Computed values

optB86b-vdW run on Y3Ru2Zn (P4/mmm, #123), (110) surface, 9.6 Å film (remark: doubtful: it includes the strain energy of another functional's geometry) finished: E_surf = 1.57 J m-2